DFT results

## aluminum fluoride, F primary knock-on atom (PKA), α-AlF3 structure, bonded to 2 Al, 176-atom cell at 0 K, kicked about 3° off the line of one of its bonds, towards that neighbour, 3° from pointing at a bonded neighbour, 124° from the c axis, on a line that passes 0.1 Å from the Al atom 1.8 Å ahead
r²SCAN molecular dynamics results
remark: not checked against measurements; the pseudopotentials are a few % off in the closest collision; from the kinematics of one head-on collision with a free atom
kinematic threshold energy Eth of incident Xe ions for any lasting lattice damage: 122 eV
threshold electron energy for any lasting knock-on damage: 348 keV